Computed values

formula	space group	system	method	result
NbCo5 intermetallic	No. 65	ferromagnetic configuration	PBEsol	density of states within about 0.4 eV of the Fermi level 1.166 states/eV per atom; spin polarisation near the Fermi level -32.80 %; largest spin moment on one atom 1.188 μB
MnTa2S2Se4	No. 156	spin polarization neglected	r²SCAN+rVV10	density of states within about 0.4 eV of the Fermi level 0.710 states/eV per atom
TaCrW intermetallic	No. 115	-	rMGGAC	density of states within about 0.4 eV of the Fermi level 0.797 states/eV per atom
MoWRu6Ge8 (molybdenum tungsten ruthenium germanide)	No. 146	-	PBEsol	density of states within about 0.4 eV of the Fermi level 0.610 states/eV per atom